Computed values

the aqueous cleavage of the Ge-H bond of GeH(GeH3)2-H (a cluster model of germanium) by HF2⁻, 1 further explicit water, etchant at 1 mol/L, direct path with no adduct / ωB97M-V/C-PCM//B3LYP-D4 (remark: this method missed its lab check; the change with temperature is unreliable; with so few waters the separated reactants lie too high, so the etchant seems too reactive; ωB97M-V's barriers for Ge and SiGe are far above those from measured etch rates) / log₁₀(k_TST/s⁻¹) per bond (80 °C, [etchant] = 1 M) -9.2